First-principles data

- MoTlOCl₄ in C2, biaxial ε_∥ = +1.5%, (100) plane: vdW-DF-C09 magnetic moment 0.14 μB per atom
- cubic triiron tetraoxide, uniaxial strain ε = +3% along [001]: HSE06 hybrid DFT magnetic moment 2.00 μB per atom; vs experiment: unstrained Fe3O4 (Fd-3m): saturation moment per atom 0.586 μB (approximate)
- TiNiIn in P6₃/mmc, lattice parameters set to TiPtIn values: HSE06 hybrid DFT magnetic moment 0.02 μB per atom
- Fe₃Pt₂Pd in P4/mmm: optPBE-vdW magnetic moment 1.64 μB per atom
- HfMn₂Pt₉ in P3̄m1: r²SCAN+SOC magnetic moment 0.77 μB per atom
- Gd₃ScO in Pm3̄m: HSE06 hybrid DFT (remark: not the ground state) magnetic moment 4.94 μB per atom
- Mn₂Ge in I4/mmm: r2SCAN meta-GGA magnetic moment 2.32 μB per atom
- BaIrPdO₆ in P312: HSE06 hybrid DFT magnetic moment 0.33 μB per atom